We ran r2SCAN meta-GGA on a tin substitutional on hafnium paired with the lithium interstitial (Sn_Hf–Li_i) in monoclinic HfO2 (charge -1, atom: O with 1 Li at 1.93 Å and 3 Hf at 2.14 to 2.25 Å, 1.9 Å from the defect) and found that its ground-state Bader charge of O is -1.37 e and its shift in the QTAIM atomic charge of O from its value in the defect-free crystal is -0.02 e. When an O atom (in CHO2; bonded to C, and to 2 La of the surface; accepting an H bond from O) of the adsorbed product of the step OH* + HCOOH → O2CH* + H2O on hexagonal La2O3(0001) hydroxylated to 10.0 OH groups/nm² (coverage 0.83 × 10¹⁴ cm⁻²) is calculated with r2SCAN on r2SCAN+rVV10 geometries (remark: one of several forms of this termination; the surface is metastable, as it has a lower form; the product may have lower forms), the ground-state Bader charge of O is -1.30 e.